Computed values

With RPBE//rev-vdW-DF2, we obtain for the reaction Hdmap* → dmap* + H* on Al-terminated θ-CuAl2(001) (Hdmap: 1-dimethylamino-2-propanol, dmap: 1-dimethylamino-2-propoxide) (remark: not checked against measurements) a reaction energy for separately adsorbed reactants and products of -1.08 eV. With GGA-PBEsol, we obtain for the Al vacancy (V_Al) in Al₃Li (space group Pm3̄m) (remark: the same calculation in r2SCAN missed its lab check on diffusion in compounds; its lowest form is Li vacancy plus Li on Al's site) a migration barrier of 0.69 eV, a Q (formation plus migration), stoichiometric crystal at 300 °C of 1.61 eV and an E_sp − E_unrec, saddle point minus unreconstructed defect of 0.64 eV. With one-shot HSE06 on r2SCAN+rVV10 orbitals and geometries, we obtain for a vacuum-separated Hf₀.₅Zr₀.₅O₂ (001) slab containing 6 cation planes and constructed from the non-centrosymmetric orthorhombic structure (space group Pca2_1) (polar axis along c, alternating Hf/Zr layers, uptake of 1 HF per 26 Å² on each face, face polarity labels taken from the as-cut slab) (remark: not checked against measurements; the film left that phase as it relaxed, and what it became depends on the search) a slab energy in excess of the bulk crystal and free HF at 0 K, divided by the total area of both surfaces of 0.353 J/m2 and an energy measured from the monoclinic (P21/c) bulk and a reservoir of free HF at 0 K of 163.8 meV per cation. With rev-vdW-DF2, we obtain for tetragonal Mo5Si3 (space group I4/mcm) a maximum phonon frequency without LO-TO splitting of 466 cm^-1, a zero-point energy of 0.044 eV per atom and a vibrational entropy S_vib(298 K), per mol f.u. of 203.2 J/(mol K). With ωB97M-V/C-PCM//B3LYP-D4, we obtain for the aqueous oxidation of the Si-H bond of Si(OSiH3)(SiH3)2-H (a cluster model of silicon's native oxide) by H2O2 (stepwise oxidation mechanism, 3 additional explicit waters, etchant concentration 1 mol/L) (remark: this method missed its lab check) a complexation free energy at 25 °C (reactant complex minus separated reactants) of 35.3 kJ mol⁻¹, a G(adduct intermediate) − G(separated reactants) at 25 °C of 88.1 kJ mol⁻¹, a G(TS2) − G(separated reactants) for H–O bond making, Si–H and O–O bond breaking and H transfer at 25 °C of 136.0 kJ mol⁻¹ and a Gibbs free energy change from the separated reactants to the product complex at 25 °C of -414.8 kJ mol⁻¹. Calculations on the gas-phase reaction Sr(C5Me5)2 + H2O → Sr(C5Me5)(OH) + C5Me5H with PBE0-D3(BJ) (remark: not checked against measurements; the saddle lies below the separated products; the reactants first form a complex; the barrier from the reactants' complex may be much higher) yield an enthalpy of activation at 298 K (one step, relative to separated reactants) of -10.4 kJ mol⁻¹ and a ΔS_act at 298 K, 1 bar (one step, reactants at infinite separation) of -153 J/(mol K). Calculations on an O atom (bonded to 2 Si at 1.61 to 1.62 Å with an angle of 144°; 2.0 Å into the amorphous SiO2 from the interface) in a stack of Si(001) with an overlayer of SiO₂ (model 2) with HSE06 (remark: one small model of the interface) yield an IAO partial charge on O in the ground state of -0.92 e. With r2SCAN + Kubo-Greenwood on PBEsol geometries, we obtain for nickel atoms randomly occupying aluminum lattice sites in Ni₂Al₃ (space group P3̄m1) (Al-site fraction 5%, overall site fraction 3.0/100, no phonons, direction-averaged) (remark: not checked against measurements; over 15% unsure, as the sampled cells differ) a ρ_res of 41.7 micro-ohm cm and a residual resistivity per unit defect concentration of 14 μΩ cm per % of sites. Calculations on rock salt-type AlN:Ca,Si (12.5% Ca, 12.5% Si, relative to all cations) (stress-free, Al₃₆Ca₆Si₆N₄₈ SQS supercell, one configuration) with r2SCAN+rVV10 yield an effective CN of N of 5.3 and a mean interatomic distance from N to its bonded neighbors of 2.028 Å. Calculations on BaTiSe3 (space group P63/mmc) (r2SCAN structure) with r2SCAN with spin–orbit coupling + Boltzmann transport with a constant mean free path (remark: not checked against measurements; without dispersion, so weakly bound layers or chains may lie too far apart) yield an orbital MR (B ⊥ I, Bλ = 100 T nm, three-axis average) of 3.0 %, an orbital MR (B ⊥ I, Bλ = 1000 T nm, three-axis average) of 72 %, a longitudinal orbital magnetoresistance Δρ/ρ at Bℓ = 100 T nm, averaged over three axes of 0.81 % and a longitudinal orbital magnetoresistance Δρ/ρ at Bℓ = 1000 T nm, averaged over three axes of 11 %. Calculations on a freestanding nanowire (growth direction [100], diameter 1.24 nm) of TaAs (space group I4₁md) (wire stoichiometry Ta₁₂As₁₂, 24 atoms in the 1D unit cell) with RPBE on rescaled r2SCAN geometries (remark: this method missed its lab check on elements' work functions; partly reconstructed from the ideal cut) yield a workfunction ϕ of 4.14 eV. Calculations on the Ni–As pair (neutral atoms, isolated) (energetically lowest electronic state obtained) with scalar-relativistic r2SCAN yield an energy difference ΔE between the second-lowest and lowest electronic configurations found at a separation of 1.2 Å of 0.69 eV, an energy difference ΔE between the second-lowest and lowest electronic configurations found at a separation of 1.3 Å of 0.22 eV, an energy difference ΔE between the second-lowest and lowest electronic configurations found at a separation of 1.4 Å of 0.09 eV, an energy difference ΔE between the second-lowest and lowest electronic configurations found at a separation of 1.5 Å of 0.26 eV, an energy difference ΔE between the second-lowest and lowest electronic configurations found at a separation of 1.6 Å of 0.35 eV and an energy difference ΔE between the second-lowest and lowest electronic configurations found at a separation of 1.8 Å of 0.25 eV. Calculations on interstitial B in monoclinic HfO2 (space group P21/c) (net spin 0 μB at charge +1 and 1 μB at charge 0) with HSE06 (remark: one charge is never the lowest (negative U)) yield a generalised configuration coordinate offset ΔQ between the +1 and 0 charge states of 2.55 amu^½ Å and a largest shift in atomic position between the relaxed +1 and 0 charge states of 0.22 Å. With ωB97M-V//ωB97X-D3(BJ), we obtain for the gas-phase dissociative electron attachment e⁻ + (CF3)2C=CH2 → (CF3)2CCH⁻ + H (parent molecule: hexafluoroisobutene) (remark: not checked against measurements) a minimum energy thermochemically required for the reaction at 0 K of 2.44 eV. With RPBE//rev-vdW-DF2, we obtain for cyclo[CH₂CH₂CH₂CHCH](ads) → cyclo[CH₂CH₂CHCHCH](ads) + H(ads) over Al-terminated Al₃Ti (110) (remark: not checked against measurements) a reaction energy for separately adsorbed reactants and products of 0.51 eV. With HSE06 on r2SCAN+rVV10 geometries, we obtain for polar orthorhombic (Pca21) Hf₀.₅Zr₀.₅O₂ with Ge on 6.25% of the cation sites (ε = -3% (biaxial), (001) film, Hf₁₅Zr₁₅Ge₂O₆₄ SQS supercell, uniform P reversal, oxygen moving across the cation planes via a Pbcm structure) (remark: not checked against measurements) an activation barrier for ferroelectric switching of 140.3 meV per formula unit.